| Formula | Space group | System | Theory | Result |
|---|---|---|---|---|
| HfNbN₂ | Pmma, no. 51 | - | PW91 | N(E) within ~0.4 eV of E_F 0.403 states/eV per atom |
| TaNbW₂ | C2/m, no. 12 | ordered C2/m structure with 44% unlike-atom pairs | revPBE | N(E) within ~0.4 eV of E_F 0.717 states/eV per atom |
| Fe₆SnGe₂Si₃ | P3m1, no. 156 | - | PBEsol | N(E) within ~0.4 eV of E_F 0.870 states/eV per atom; electron spin polarization in an energy window around E_F -60.71 %; maximum spin magnetic moment on a single atom 1.150 μ_B |
| TaNbS₄ | P3̄m1, no. 164 | ε_[11̄00] = +1.2%, uniaxial | PBE+D3(BJ) | N(E) within ~0.4 eV of E_F 0.479 states/eV per atom; strain energy E_s 1.193 meV per atom; axial stress under uniaxial loading (tensile positive) 1.889 GPa |